{"formula": "thermal ALD of Ru on Ru(0001) from Ru(dmpd)2, then NH3", "case": "doses: 10 Pa for 2 s then 100 Pa for 10 s, with 5 s purges, dmpd: 2,4-dimethylpentadienyl", "xc": "a mean-field microkinetic model on optB88-vdW//rev-vdW-DF2 (worse than guessing on published processes)", "remark": "this model missed its lab check; the model has no sink for the precursor's carbon, so any that stays limits growth; no growth of Ru, with solid C favoured; that may be false, as this functional puts deposition too far uphill", "net Ru growth per cycle at 300 °C [atoms/nm²]": 0.0052}